{"formula": "Mg2PtRhCu4", "sg": "I4/mmm, no. 139", "xc": "RPA@r²SCAN", "alloy formation enthalpy from the P4/mmm parent compounds MgRhCu2 and MgPtCu2 [meV/atom]": 10.71}